| Crystal | Case | Theory | Remark | Result |
|---|---|---|---|---|
| oxygen-vacancy–sulfur complex near the interface of an amorphous La₂O₃ film on amorphous SiO₂ | 0.5 Å into the a-La₂O₃ from interface 1 | HSE06 | one site in one model; includes a wider rearrangement of the stack; this method missed its lab check | (+2/0) charge transition level above the VBM of amorphous La₂O₃ 1.71 eV |
| an O vacancy near the interface of amorphous La2O3 on amorphous HfO2 | 4.5 Å into the amorphous La2O3 from interface 2, at a site bonded to 4 La | TASK | one site in one model; the glass itself may hold the carrier; the same calculation in HSE06 missed its lab check | (+1/0) charge transition level above the VBM of amorphous La₂O₃ 4.06 eV |